{"formula": "CdAgRbSe2", "sg": "Cmme, #67", "xc": "r²SCAN+rVV10", "energy separation between the two highest valence bands [eV]": 0.34}
{"formula": "In2CdBaCl6", "sg": "R-3, #148", "xc": "r²SCAN+rVV10", "energy separation between the two highest valence bands [eV]": 0.22}
{"formula": "Rb2HgZr3O8", "sg": "R3m", "xc": "r2SCAN meta-GGA", "energy separation between the two highest valence bands [eV]": 0.00}
{"formula": "gamma-AlBaF5", "sg": "P21, #4", "xc": "r2SCAN meta-GGA", "energy separation between the two highest valence bands [eV]": 0.00}
{"formula": "Hf3Pd4Bi2Sb2", "sg": "I-42m", "xc": "r2SCAN meta-GGA", "energy separation between the two highest valence bands [eV]": 0.00}
{"formula": "Sr5PbTe6", "sg": "C2/m", "xc": "r²SCAN+rVV10", "energy separation between the two highest valence bands [eV]": 0.00}
{"formula": "Ba3P4O13", "sg": "P1, #1", "xc": "r2SCAN meta-GGA", "energy separation between the two highest valence bands [eV]": 0.09}
{"formula": "Mg2CaN2", "sg": "P-3m1, #164", "xc": "r2SCAN meta-GGA", "energy separation between the two highest valence bands [eV]": 0.00}
{"formula": "CeK2Si6O15", "sg": "C2/c, #15", "xc": "r2SCAN meta-GGA", "energy separation between the two highest valence bands [eV]": 0.00}
{"formula": "C14H12N2O2", "sg": "Pc, #7", "xc": "r²SCAN+rVV10", "energy separation between the two highest valence bands [eV]": 0.00}
{"formula": "C7H5N", "sg": "C2/c, #15", "xc": "r²SCAN+rVV10", "energy separation between the two highest valence bands [eV]": 0.13}
{"formula": "Mg2Ag3F7", "sg": "I4/mmm, #139", "xc": "r2SCAN meta-GGA", "energy separation between the two highest valence bands [eV]": 0.00}